First-principles data

Calculations on C14H14Cl2N2O4 in No. 4 with r2SCAN+rVV10 yield a nitrogen 2p occupation number per atom of 3.7, a DOS-weighted average of E − E_VBM over occupied N 2p states of -5.71 eV, a chlorine 3p occupation number per atom of 5.1 and a DOS-weighted average of E − E_VBM over occupied Cl 3p states of -2.75 eV.
Calculations on Tl2MoF5 in C2/c with r2SCAN+U yield a fluorine 2p occupation number per atom of 5.6 and a DOS-weighted average of E − E_VBM over occupied F 2p states of -4.33 eV.
Calculations on Ti3NiPd3As4 in Pm with r²SCAN yield an arsenic 4s occupation number per atom of 1.6, a centre of gravity of the occupied As 4s states with respect to the Fermi energy of -12.16 eV, an arsenic 4p occupation number per atom of 3.8 and a centre of gravity of the occupied As 4p states with respect to the Fermi energy of -4.27 eV.
With r²SCAN, we obtain for Al3RhZr2 in No. 166 a zirconium 4d occupation number per atom of 3.0, a centre of gravity of the occupied Zr 4d states with respect to the Fermi energy of -1.70 eV, a rhodium 4d occupation number per atom of 8.4, a centre of gravity of the occupied Rh 4d states with respect to the Fermi energy of -2.86 eV, an aluminum 3p occupation number per atom of 2.3 and a centre of gravity of the occupied Al 3p states with respect to the Fermi energy of -3.22 eV.
Calculations on orthorhombic Er5Si4 with r²SCAN yield an erbium 5d occupation number per atom of 2.1, a centre of gravity of the occupied Er 5d states with respect to the Fermi energy of -2.34 eV, a silicon 3p occupation number per atom of 3.1 and a centre of gravity of the occupied Si 3p states with respect to the Fermi energy of -2.63 eV.
With r²SCAN, we obtain for Ga12FeU4 in No. 229 a uranium 6d occupation number per atom of 3.1, a centre of gravity of the occupied U 6d states with respect to the Fermi energy of -3.04 eV, a uranium 5f occupation number per atom of 2.9, a centre of gravity of the occupied U 5f states with respect to the Fermi energy of -0.86 eV, an iron 3d occupation number per atom of 6.8 and a centre of gravity of the occupied Fe 3d states with respect to the Fermi energy of -2.52 eV.
Calculations on FeMgAs2O7 in No. 14 with r2SCAN+U yield an iron 3d occupation number per atom of 6.2, a DOS-weighted average of E − E_VBM over occupied Fe 3d states of -3.21 eV, an arsenic 4s occupation number per atom of 0.5, a DOS-weighted average of E − E_VBM over occupied As 4s states of -10.59 eV, an arsenic 4p occupation number per atom of 1.2 and a DOS-weighted average of E − E_VBM over occupied As 4p states of -6.70 eV.
With r²SCAN, we obtain for Lu3ScO6 in R-3 an oxygen 2p occupation number per atom of 5.0 and a DOS-weighted average of E − E_VBM over occupied O 2p states of -1.88 eV.
Calculations on U2TlCs3Se6 in No. 12 with r2SCAN+rVV10 yield a uranium 5f occupation number per atom of 2.9, a DOS-weighted average of E − E_VBM over occupied U 5f states of -0.83 eV, a selenium 4p occupation number per atom of 4.7 and a DOS-weighted average of E − E_VBM over occupied Se 4p states of -2.35 eV.
Calculations on GaAuNb4C2 in No. 187 with r²SCAN yield a niobium 4d occupation number per atom of 4.1, a centre of gravity of the occupied Nb 4d states with respect to the Fermi energy of -3.21 eV, a gold 5d occupation number per atom of 9.5, a centre of gravity of the occupied Au 5d states with respect to the Fermi energy of -4.79 eV, a gallium 4s occupation number per atom of 1.1 and a centre of gravity of the occupied Ga 4s states with respect to the Fermi energy of -6.46 eV.
With r²SCAN, we obtain for Sc8CO4N3 in No. 166 a nitrogen 2p occupation number per atom of 4.2 and a centre of gravity of the occupied N 2p states with respect to the Fermi energy of -4.54 eV.
Calculations on C13H19NO6 in P21 with r2SCAN+rVV10 yield a carbon 2p occupation number per atom of 2.7, a DOS-weighted average of E − E_VBM over occupied C 2p states of -4.66 eV, a hydrogen 1s occupation number per atom of 0.7, a DOS-weighted average of E − E_VBM over occupied H 1s states of -4.82 eV, an oxygen 2p occupation number per atom of 4.5 and a DOS-weighted average of E − E_VBM over occupied O 2p states of -3.35 eV.
With r2SCAN+rVV10, we obtain for RuI2Br in No. 40 a ruthenium 4d occupation number per atom of 7.0, a centre of gravity of the occupied Ru 4d states with respect to the Fermi energy of -2.32 eV, an iodine 5p occupation number per atom of 5.0, a centre of gravity of the occupied I 5p states with respect to the Fermi energy of -2.91 eV, a bromine 4p occupation number per atom of 5.3 and a centre of gravity of the occupied Br 4p states with respect to the Fermi energy of -3.35 eV.
Calculations on Ti4WBi2 in I4/mcm with r²SCAN yield a titanium 3d occupation number per atom of 2.9, a centre of gravity of the occupied Ti 3d states with respect to the Fermi energy of -1.48 eV, a tungsten 5d occupation number per atom of 5.1, a centre of gravity of the occupied W 5d states with respect to the Fermi energy of -2.42 eV, a bismuth 6s occupation number per atom of 1.7 and a centre of gravity of the occupied Bi 6s states with respect to the Fermi energy of -11.15 eV.
Calculations on Pa2CaS6 in No. 162 with r2SCAN+rVV10 yield a protactinium 6d occupation number per atom of 2.7, a protactinium 5f occupation number per atom of 1.6, a DOS-weighted average of E − E_VBM over occupied Pa 5f states of -1.02 eV, a sulfur 3p occupation number per atom of 4.5 and a DOS-weighted average of E − E_VBM over occupied S 3p states of -1.54 eV.
With r²SCAN, we obtain for Ba2NiRhIn6 in R-3m an indium 5s occupation number per atom of 1.3, a centre of gravity of the occupied In 5s states with respect to the Fermi energy of -5.78 eV, an indium 5p occupation number per atom of 2.2 and a centre of gravity of the occupied In 5p states with respect to the Fermi energy of -2.81 eV.
With r²SCAN, we obtain for Pt4Mg2SrGe4 in No. 121 a platinum 5d occupation number per atom of 9.1, a centre of gravity of the occupied Pt 5d states with respect to the Fermi energy of -4.21 eV, a germanium 4s occupation number per atom of 1.6, a centre of gravity of the occupied Ge 4s states with respect to the Fermi energy of -9.19 eV, a germanium 4p occupation number per atom of 3.1 and a centre of gravity of the occupied Ge 4p states with respect to the Fermi energy of -3.77 eV.
Calculations on In2Sc5Y in No. 55 with r²SCAN yield an indium 5p occupation number per atom of 2.8 and a centre of gravity of the occupied In 5p states with respect to the Fermi energy of -1.87 eV.
With r²SCAN, we obtain for AuCa2Ba in No. 71 a barium 5p occupation number per atom of 6.0, a centre of gravity of the occupied Ba 5p states with respect to the Fermi energy of -14.40 eV, a gold 5d occupation number per atom of 9.9 and a centre of gravity of the occupied Au 5d states with respect to the Fermi energy of -4.64 eV.
With r²SCAN, we obtain for SnRh4ZrMg2 in No. 123 a tin 5p occupation number per atom of 3.0 and a centre of gravity of the occupied Sn 5p states with respect to the Fermi energy of -4.26 eV.
With r²SCAN, we obtain for La3Ni3Ru in C2/m a ruthenium 4d occupation number per atom of 7.5 and a centre of gravity of the occupied Ru 4d states with respect to the Fermi energy of -2.11 eV.
With r2SCAN+U+rVV10, we obtain for MoAgTl2Cl6 in No. 166 a thallium 6s occupation number per atom of 2.0, a DOS-weighted average of E − E_VBM over occupied Tl 6s states of -3.65 eV, a thallium 6p occupation number per atom of 0.7, a silver 4d occupation number per atom of 9.9, a DOS-weighted average of E − E_VBM over occupied Ag 4d states of -1.86 eV and a molybdenum 4d occupation number per atom of 4.6.
With r²SCAN, we obtain for RuNi3La2P4 in No. 115 a lanthanum 5d occupation number per atom of 2.4, a lanthanum 4f occupation number per atom of 0.2, a centre of gravity of the occupied La 4f states with respect to the Fermi energy of -2.31 eV, a nickel 3d occupation number per atom of 8.8, a centre of gravity of the occupied Ni 3d states with respect to the Fermi energy of -2.58 eV and a ruthenium 4d occupation number per atom of 7.4.
With r²SCAN, we obtain for Co2MgSc6 in No. 71 a scandium 3d occupation number per atom of 1.9, a centre of gravity of the occupied Sc 3d states with respect to the Fermi energy of -1.25 eV, a cobalt 3d occupation number per atom of 8.0 and a centre of gravity of the occupied Co 3d states with respect to the Fermi energy of -1.71 eV.